DFT results

Bis(tert-butylimido)bis(dimethylamido)molybdenum adsorbed on a full inhibitor layer of aniline (bound by aniline + OH* → C6H6N* + H2O; 4.5 per nm²) on a-Al₂O₃ (7.2 OH/nm²) (in-plane cell area 1.11 nm², pressure of the gas 10 Pa) was studied in transition-state theory on ωB97M-V//r²SCAN+rVV10 (remark: not checked against measurements; crowded by its periodic images; one patch of a glass that a learned potential made; the slab has a lower form; with estimated vibrations), where its log10 of the equilibrium fractional coverage by the intact molecule, ignoring reactions (250 °C) equals -7.6.